DFT results

r2SCAN+rVV10//rev-vdW-DF2 run on the reaction Rh(EtCp)(cod)* → Rh(cyclo[C(CHCH3)CHCHCHCH])(cod)* + H* on Rh(211) precovered with 1.1 (EtCp) per nm², 1.78 nm² cell, cod: 1,5-cyclooctadiene (remark: the same calculation in rev-vdW-DF2 missed its lab check on clean surfaces' barriers; an adsorbate's ring lies on the surface, and has nearly left its metal; the slab's lower magnetic state isn't used) finished: activation barrier relative to the adsorbed reactant = 0.47 eV
r2SCAN+rVV10//rev-vdW-DF2 run on the reaction Ru(CH2CHCHCH2)(PhEt)* → Ru(PhEt)* + CH2CHCHCH2* on Ru(10-15) precovered with 5.9 NH per nm², 1.69 nm² cell, PhEt: ethylbenzene (remark: the same calculation in rev-vdW-DF2 missed its lab check on clean surfaces' barriers; the layer rearranges into a higher form than its reference, and a lower one may exist; the search may have missed a lower arrangement of the layer) finished: activation barrier relative to the adsorbed reactant = 0.49 eV, transition-state energy referenced to the vapour-phase reactant = -2.73 eV
RPBE//rev-vdW-DF2 run on *Al(CH3)2F → *Al(CH3)2 + *F on NiAl(100) (Al-terminated) finished: activation barrier relative to the adsorbed reactant = 0.36 eV, transition-state energy referenced to the vapour-phase reactant = -0.80 eV
r2SCAN+rVV10//rev-vdW-DF2 run on reaction H2* → 2 H* on Al/Rh-terminated RhAl(110) precovered with 15.8 Al per nm², lateral cell area: 1.01 nm² (remark: the same calculation in rev-vdW-DF2 missed its lab check on clean surfaces' barriers; the surface itself rearranges) finished: activation barrier relative to the adsorbed reactant = 0.94 eV, Ea,rev (from separately adsorbed products) = 0.92 eV, transition-state energy referenced to the vapour-phase reactant = 0.91 eV